DFT results

Crystal & System & Functional & Hirshfeld charge on the Ru in the first product [e] & C-H distance (new bond in the second product) [Å] & C-H Mayer bond order (new bond in the second product) & Hirshfeld charge on the C in the second product [e] \\
\hline
gas-phase abstraction Ru(acac)3 + CH3 → Ru(CH3C(O)CHC(CH2)O)(acac)2 + CH4 & acac: acetylacetonate & ωB97X-D3(BJ) & 0.57 & 1.10 & 1.00 & -0.17 \\